Al2LaO6Y (space group I-42m, #121) by GGA-PBEsol (remark: without LO-TO splitting) => highest-frequency Γ mode without LO–TO splitting 757 cm^-1